When LaPtAs (space group P-6m2) is calculated with rSCAN, the electronic density of states near the Fermi level (within about 0.2 eV) is 0.319 states/eV per atom and the average electron speed at the Fermi level is 3.470 10⁵ m/s.
We ran r2SCAN on Si5C3Ge2 (space group #119) (+1.6% biaxial strain in the (001) plane, other dimensions held) and found that its electronic density of states near the Fermi level (within about 0.2 eV) is 0.139 states/eV per atom and its mean biaxial stress (tension positive) is 4.562 GPa.
When Be (space group #194) is calculated with revTPSS, the electronic density of states near the Fermi level (within about 0.2 eV) is 0.069 states/eV per atom, the intraband plasma frequency ωp (isotropic average) is 5.746 eV, the intraband plasma energy for polarisation parallel to the basal plane is 6.103 eV, the ħω_p,c is 4.954 eV, the ρ × λ (directional average) is 18.95 10⁻¹⁶ Ω m² and the resistivity–mean free path product in the basal plane is 17.31 10⁻¹⁶ Ω m².
We ran LAK on IrLaSiC (space group #129) and found that its electronic density of states near the Fermi level (within about 0.2 eV) is 0.137 states/eV per atom.